Calculated properties

When Ag$_2$O$_3$ (silver sesquioxide) [Fdd2, no. 43] is calculated with r2SCAN+rVV10, the net magnetic moment is 0.0 μB per atom.